one-shot HSE06 on r2SCAN+rVV10 orbitals and geometries predicts that a free-standing (100) slab of tetragonal (P42/nmc) Hf0.5Zr0.5O2 with 8 cation layers (indices defined for lattice constants 3.6, 3.6, 5.2 Å, hafnium and zirconium occupying alternate planes, double-sided adsorption with 3 NH3 per side in a 37 Å² cell) (remark: not checked against measurements; some molecules are loosely bound and turn easily; sensitive to the arrangement of H; the k-mesh can miss a band edge) has an electron affinity (EA) based on the bulk conduction band edge, averaged over the top and bottom surfaces of 0.20 eV. one-shot HSE06 on r2SCAN+rVV10 orbitals and geometries predicts that an antipolar Pbca ZrO2 (201) slab in vacuum (12 cation layers) (10.1 x 5.3 x 5.1 Å reference cell for hkl, uncovered surfaces) (remark: not checked against measurements; the k-mesh can miss a band edge) has an electron affinity (EA) based on the bulk conduction band edge, averaged over the top and bottom surfaces of 1.49 eV. r2SCAN+rVV10 gives a free-standing (110) film of 4 cation layers cut from rutile (P42/mnm) SnO2 (2×1 cell, with 1 × (3 O replaced by 2 N) on each face per 43 Å² cell) (remark: not checked against measurements; the k-mesh can miss a band edge) an electron affinity (EA) based on the bulk conduction band edge, averaged over the top and bottom surfaces of 6.01 eV. one-shot HSE06 on r2SCAN+rVV10 orbitals and geometries gives a freestanding ZnO thin film with (100) surfaces and 8 cation layers derived from the Fm-3m rocksalt structure (cell: 2×2, cell area: 36 Å², H2O uptake: 4 per face per cell) (remark: not checked against measurements; sensitive to the arrangement of H; the k-mesh can miss a band edge) an electron affinity (EA) based on the bulk conduction band edge, averaged over the top and bottom surfaces of 4.06 eV. one-shot HSE06 on r2SCAN+rVV10 orbitals and geometries gives an unsupported ultrathin film of rutile-phase TiO2 (P42/mnm) consisting of 6 cation planes parallel to (110) (2×1 cell, bare, doped with 2 N for O and 1 O vacancy per 38 Å² cell, dopants in the middle layers) (remark: not checked against measurements; one-shot gaps come out too wide in this compound; the k-mesh can miss a band edge) an electron affinity (EA) at the higher-vacuum-level face of 4.60 eV, an electron affinity (E_vac − E_C), lower-E_vac surface of 4.40 eV and a computed E_g (counting any surface states) of 3.65 eV.